Task: estimate the DFT-r2SCAN result for Tb2Co7B3 (space group P6/mmm).
Answer: energy of formation -0.33 eV/atom

Q: What does DFT-r2SCAN give for Zn2MnWN4 (space group I-42m)?
A: The energy of formation is -0.47 eV/atom.

Task: estimate the r2SCAN+rVV10 result for BeTe (beryllium telluride) (space group R3̄m, rhombohedral).
Answer: energy of formation -0.35 eV/atom

Task: estimate the DFT-r2SCAN result for Gd1 Np1 O6 Ra2 (space group Fm3̄m, cubic).
Answer: energy of formation -3.35 eV/atom